First-principles data

Compound, Space group, System, Method, Lattice constant a [Å], Lattice constant c [Å], Mean distance from the doped site to its 4 nearest neighbours [Å], Change in volume per atom [%]
In3GaAs4, R3m, "Hg substituting for Ga, 1 in 4", PBE, 4.319, 42.35, 2.678, 1.116